Simulation summary

ScMgCd₂ (Fm3̄m) was studied in r2SCAN, where its average volume per atom equals 20.9 Å3/atom.
Within r2SCAN, K₂RaF₄ (I4₁/amd) is found to have a formation energy per atom of -3.37 eV per atom.
Within r2SCAN, RbAcNb₂O₇ (P4/mmm) is found to have an average volume per atom of 15.6 Å3/atom.
Sr₃ScBi₃ (C2/m) was studied in r2SCAN+rVV10, where its Sc 3d electron count per atom (filled states) equals 1.8, its scandium 3d band centre (filled states only, valence band top at zero) equals -1.24 eV, its Bi 6s electron count per atom (filled states) equals 1.8, its bismuth 6s band centre (filled states only, valence band top at zero) equals -9.95 eV, its Bi 6p electron count per atom (filled states) equals 4.6 and its bismuth 6p band centre (filled states only, valence band top at zero) equals -1.37 eV.
Ti₃Ni₂Cu₃ (P6̄2m) was studied in r2SCAN, where its absolute value of eQV_zz/h at the nickel nucleus equals 19.7 MHz, its Ni NQR frequency ν_NQR (highest line) equals 9.83 MHz, its principal component of the electric field gradient at the copper site equals 4.88 ×10²¹ V/m², its Cu-site field-gradient asymmetry parameter equals 0.47, its absolute value of eQV_zz/h at the copper nucleus equals 26.0 MHz and its Cu NQR frequency ν_NQR (highest line) equals 13.4 MHz.
BaPdSn₂Ge (I4mm) was studied in r2SCAN, where its bulk modulus K equals 66 GPa.
CaMn₂PuO₆ (R3) was studied in r2SCAN+U, where its average volume per atom equals 11.3 Å3/atom.
Within r2SCAN, CaPd₂Zn₄ (P4₂/mnm) is found to have a wavelength of the dip in reflectivity of 430 nm and a reflectivity at the dip of 44 %.
Within r2SCAN, Na₂NpPuS₄ (P2/m) is found to have a Np magnetic moment of 3.63 Bohr magnetons and a Pu magnetic moment of 4.77 Bohr magnetons.
Within r2SCAN, HfCo₄Zn₈ (I4/mmm) is found to have a net spin moment of 0.45 μ_B/atom.
Within r2SCAN, V2W2Cr (C2/m) is found to have a net spin moment of 0.00 μ_B/atom.
TiCrAlC (P63mc) was studied in r2SCAN, where its C 2p electron count per atom (filled states) equals 3.3 and its C 2p-band center vs. EF (occupied states) equals -4.29 eV.
ZrTi2Ni4As4 (Pm) was studied in r2SCAN, where its average Bader volume of Zr equals 13.2 Å^3, its average Bader volume of Ti equals 10.3 Å^3, its average Bader volume of Ni equals 12.7 Å^3 and its average Bader volume of As equals 20.1 Å^3.
Ti₂VNiIr₂Al₂ (P4̄m2) was studied in r2SCAN, where its average volume per atom equals 14.0 Å3/atom.
Ba₂CdZnO₂Se₂ (P3m1) was studied in r2SCAN shifted to the HSE06 gap, where its zero-frequency electronic refractive index equals 2.20, its electronic dielectric constant equals 4.83, its index of refraction at 589 nm equals 2.32, its birefringence in the long-wavelength limit equals 0.171, its birefringence Δn at 589 nm equals 0.238 and its E_onset (direct absorption, α = 1/μm) equals 2.75 eV.
Within r2SCAN+rVV10, Y(HSeO3)(SeO3)·2H2O (P212121) is found to have a mh* along b of 3.3 mₑ, a hole eff. mass (a direction) of 7.0 mₑ and a m*h,∥c of 46 mₑ.
Within r2SCAN+U, CuPd2O4 (Fd-3m) is found to have an imaginary part of the dielectric constant due to interband transitions at 3 eV of 5.1 and an imaginary part of the dielectric constant due to interband transitions at 5 eV of 8.0.
Within r2SCAN, Na₃OsO₄ (P2/c) is found to have a cohesion energy calculated with SO coupling of 4.40 eV per atom.
Within r2SCAN, Ba₂Au₃AlSn₄ (P4̄m2) is found to have a L* value of 78, a CIELAB a* (+ red, − green) of 0.00, a b* coordinate in CIELAB colour space of 1 and a C* of 2.
Within r2SCAN, Y₂MgSnC (P4/mmm) is found to have a formation energy per atom of -0.63 eV per atom.
Hf₂Ru₅B₂Sb (P4/mbm) was studied in r2SCAN, where its unscreened Drude plasma energy equals 2.70 eV, its minimum unscreened ħω_p over polarizations equals 1.53 eV, its lowest plasmon excitation energy equals 23.08 eV, its solar absorptance of an opaque sample equals 52 %, its daylight transmission at 10 nm thickness equals 20 % and its spectral extent of optical hyperbolicity equals 0.00 eV.
Sc₇Cl₁₀ (C2/m) was studied in r2SCAN, where its number of electrons outside the atoms per formula unit equals 0.52.
Within r2SCAN, VMnPtGa (F4̄3m) is found to have a formation energy per atom of -0.59 eV per atom.
Mg₆In₂Ga (C2/m) was studied in r2SCAN, where its real part ε1 of the complex permittivity for 633 nm light equals -35 and its imaginary part of the dielectric function at 633 nm equals 19.